First-principles data

| Crystal | Symmetry | Case | Method | Result |
|---|---|---|---|---|
| Mo$_{13}$C$_{10}$ | Immm, No. 71 | - | r2SCAN meta-GGA | formation energy per atom -0.02 eV/atom |
| layered LiCoO2 | R-3m | - | HSE06 hybrid DFT | computed E$_{g}$^dir 4.32 eV |
| Cu$_{2}$CdSiTeS$_{3}$ | Cm, No. 8 | (001) facet | r2SCAN meta-GGA | surface energy γ 0.31 J/m2 |
| Li$_{2}$CuPO$_{4}$ | Pmn2$_{1}$, No. 31 | - | r2SCAN meta-GGA | formation energy per atom -2.12 eV/atom |
| LiAgSiS$_{3}$ | C222$_{1}$, No. 20 | - | DD-r²SCANH with spin-orbit coupling | minimum direct energy gap less the fundamental gap with the dielectric-dependent hybrid DD-r²SCANH 0.00 eV |
| Pd$_{13}$Tl$_{3}$ | Amm2, No. 38 | - | r2SCAN meta-GGA | shear modulus of elasticity 37 GPa; E 103 GPa |
| ordered W$_{0.5}$Mo$_{0.5}$O$_{3}$ | P2$_{1}$/m, No. 11 | - | r²SCAN+U | formation energy per atom -1.99 eV/atom |
| Au$_{3}$In$_{7}$ | Im$\bar{3}$m, No. 229 | (100) facet | r2SCAN meta-GGA | surface energy γ 0.52 J/m2 |